Simulation summary

formula & space group & method & energy of mixing from InGa4BP6 and InAl4BP6 in the Cm structure [meV/atom] \\
\hline
GaAl$_3$InBP$_6$ & Cm & HSE06 & 0.862 \\